optB86b-vdW on r2SCAN geometries run on HfC in Fm-3m, cubic, Cr impurity, Δμi ≤ 0 and vacancy E_f ≥ 0 as the only bounds on the rich limits, no limits from other compounds (remark: the same calculation in r2SCAN missed its lab check; this route is in doubt) finished: Q (V_Hf mechanism, equilibrium, Hf-rich, from the most stable site) = 12.12 eV, equilibrium activation energy Q for diffusion via Hf vacancies in the C-rich limit, measured from its lowest-energy site = 10.70 eV